Compound, Case, Method, Shortest Ta-Ru bond length between adsorbate and surface [Å], Shortest Cl-Ru bond length between adsorbate and surface [Å], Largest-magnitude change in Ta-Cl bond length on adsorption (signed) [Å]
adsorbed TaCl5 on bare Ru(0001), "undissociated, 0.99 molecules/nm²", r²SCAN+rVV10, 2.49, 2.44, 0.335